Within r2SCAN meta-GGA, Sc2CuSe in Cmcm is found to have a density of 5.05 g cm⁻³, an energy relative to the most stable decomposition products of 18 meV atom⁻¹, an E$_{coh}$ per atom of 4.65 eV per atom and a N(E$_{F}$) of 0.53 per eV per atom. Within r2SCAN meta-GGA, Sr3Pd2P3 in Cmcm is found to have a density of 5.19 g cm⁻³, an energy relative to the most stable decomposition products of 34 meV atom⁻¹, an E$_{coh}$ per atom of 4.08 eV per atom and a N(E$_{F}$) of 0.31 per eV per atom.